{"compound": "orthorhombic ordered Rb0.5K1.5HgO2", "space_group": "Amm2", "method": "PBE+D3(BJ)", "remark": "doubtful: it includes the strain energy of another functional's geometry", "ΔH_mix relative to K2HgO2 (I4/mmm) and Rb2HgO2 (I4/mmm) [meV atom⁻¹]": 6.834}